r²SCAN+rVV10 predicts that tetragonal CuIn₃As₂Se₂ (P4̄m2) has a number of electrons in occupied 3d states per Cu atom of 9.8, a DOS-weighted average of E − EF over occupied Cu 3d states of -1.60 eV, a number of electrons in occupied 5s states per In atom of 1.0, a DOS-weighted average of E − EF over occupied In 5s states of -6.38 eV, a number of electrons in occupied 5p states per In atom of 1.6 and a number of electrons in occupied 4s states per As atom of 1.5.
r2SCAN gives orthorhombic CsRbSbF₅ (Cmcm) a number of electrons in occupied 5p states per Cs atom of 5.9, an occupied Cs 5p band center relative to the valence band maximum of -6.43 eV, a number of electrons in occupied 4p states per Rb atom of 6.0, an occupied Rb 4p band center relative to the valence band maximum of -8.67 eV, a number of electrons in occupied 5s states per Sb atom of 1.5 and an occupied Sb 5s band center relative to the valence band maximum of -5.20 eV.
r2SCAN predicts that NiCu3Ga (Cmcm) has a number of electrons in occupied 3d states per Ni atom of 9.0, a DOS-weighted average of E − EF over occupied Ni 3d states of -1.61 eV, a number of electrons in occupied 3d states per Cu atom of 9.7, a DOS-weighted average of E − EF over occupied Cu 3d states of -3.28 eV, a number of electrons in occupied 4s states per Ga atom of 1.3 and a DOS-weighted average of E − EF over occupied Ga 4s states of -7.26 eV.
r2SCAN predicts that hexagonal Y₂Zn₆Sn₃ (P6̄2m) has a number of electrons in occupied 4d states per Y atom of 2.4, a DOS-weighted average of E − EF over occupied Y 4d states of -2.50 eV, a number of electrons in occupied 3d states per Zn atom of 10, a DOS-weighted average of E − EF over occupied Zn 3d states of -8.05 eV, a number of electrons in occupied 5s states per Sn atom of 1.5 and a DOS-weighted average of E − EF over occupied Sn 5s states of -8.37 eV.